Computed values

DFT (r2SCAN) predicts that Sr2HfSnO6 (space group P4/mcc) has a formation energy of -3.14 eV per atom.

PBE+D3(BJ) predicts that AlGaCu<sub>2</sub>O<sub>4</sub> (space group P-3m1) has a formation energy of -1.68 eV per atom.